First-principles data

CaZnSiO4·H2O (Cc) was studied in r²SCAN, where its modulus of rigidity (G) equals 46 GPa and its elastic modulus (E) equals 120 GPa.
the titanium niobium carbide TiNb₅C₆ (C2/m, monoclinic) was studied in GGA-PBEsol, where its modulus of rigidity (G) equals 216 GPa and its elastic modulus (E) equals 526 GPa.
the vanadium molybdenum sulfide VMo₇S₁₆ (P-6m2, hexagonal) was studied in r²SCAN+rVV10, where its modulus of rigidity (G) equals 39 GPa and its elastic modulus (E) equals 95 GPa.
Sc₂NS (R-3m, rhombohedral) was studied in r²SCAN, where its modulus of rigidity (G) equals 105 GPa and its elastic modulus (E) equals 255 GPa.
Within r²SCAN+rVV10, Ag2MgSiS4 (Pc) is found to have a modulus of rigidity (G) of 16 GPa and an elastic modulus (E) of 44 GPa.
Within r²SCAN+rVV10, ZrNiBi (F-43m) is found to have a modulus of rigidity (G) of 48 GPa and an elastic modulus (E) of 127 GPa.
Within r²SCAN+U, ZnCoSi₂O₆ (C2/c, monoclinic) is found to have a modulus of rigidity (G) of 58 GPa and an elastic modulus (E) of 147 GPa.
Within r²SCAN, SrAl₂SiO₃N₂ (P2₁2₁2₁, orthorhombic) is found to have a modulus of rigidity (G) of 69 GPa and an elastic modulus (E) of 176 GPa.
SmTiPt6 (P4/mmm) was studied in r²SCAN, where its modulus of rigidity (G) equals 84 GPa and its elastic modulus (E) equals 222 GPa.
YSbSe₃ (Pnma, orthorhombic) was studied in r²SCAN, where its modulus of rigidity (G) equals 19 GPa and its elastic modulus (E) equals 47 GPa.
Ca₃(BO₃)As (P6₃/mmc, hexagonal) was studied in r²SCAN+rVV10, where its modulus of rigidity (G) equals 50 GPa and its elastic modulus (E) equals 122 GPa.
Within r²SCAN, the copper vanadium oxide CuVO₃ (R3c, rhombohedral) is found to have a modulus of rigidity (G) of 42 GPa and an elastic modulus (E) of 115 GPa.